| formula | space group | case | method | EA [eV] |
|---|---|---|---|---|
| 1T-HfS2 | P-3m1 | sheet, 2 layers | rev-vdW-DF2 | 5.3 |
| MoSTe | Cm | sheet, 1 layer | LDA | 4.1 |
| rutile germania (110) surface | - | 15.7 Å thin film | PBEsol | 6.4 |
| In2AlPAs2 | Imm2 | (010) surface, 6.2 Å film | HSE06@PBE | 4.2 |